Computed values

With HSE06-D3(BJ)//r2SCAN+rVV10 with a ωB97M-V cluster correction, we obtain for the etch step H2O2(g) → H2O (near the surface, with no covalent bond to it) + O (on its neighbour Si and the site's own Si), with the surface's Si-Si (the named bond) parted (the first reaction of H2O2 near the Si-Si back bond of (*Si)2SiF2; once the site has reacted with 1 HF) on Si(111) with a full layer of H, one on each top Si atom (cell area 1.15 nm²) (remark: not checked against measurements) an adsorption energy before reaction (negative if bound) of -0.30 eV and a ΔE$_{rxn}$ (separated reactants → product) of -5.46 eV.
Calculations on the reaction H2O → OH* + H* (dissociative adsorption) on bare α-quartz SiO2(0001), closed by siloxane bridges (1.44 nm² cell) with HSE06-D3(BJ)//r2SCAN+rVV10 with a ωB97M-V cluster correction (remark: not checked against measurements) yield a reactant adsorption energy (negative if bound) of -0.18 eV.